HSE06 on r2SCAN geometries gives an O atom (bonded to 2 In and 1 Ga; 2.64 Å from the defect) at an O vacancy holding one H (charge +1; as H on metal; the missing O was bonded to 1 In and 2 Ga; nearest metals Ga at 1.8 Å, Ga at 1.8 Å, In at 2.2 Å, Zn at 3.4 Å and In at 3.4 Å) in underdense amorphous InGaZnO₄ of density 5.53 g/cm³ (remark: such values missed their lab check; a learned potential made the glass) a quadrupole coupling C_Q of ¹⁷O of 5.44 MHz. LAK on r2SCAN geometries predicts that an O atom (bonded to 1 In, 1 Ga and 2 Zn; 3.90 Å from the defect) at interstitial H (charge +1; as a hydroxyl; nearest metals Zn at 2.4 Å, Zn at 2.6 Å, Zn at 2.9 Å, In at 2.9 Å and In at 3.4 Å) in amorphous 1:1:2 indium-gallium-zinc oxide (remark: such values missed their lab check; a learned potential made the glass) has a quadrupole coupling C_Q of ¹⁷O of 2.54 MHz.